Computed values

- Al<sub>3</sub>BN<sub>2</sub>P<sub>2</sub> (No. 156), neutral O interstitial, supercell size: 32 atoms: r²SCAN largest atomic shift in the host crystal 0.206 Å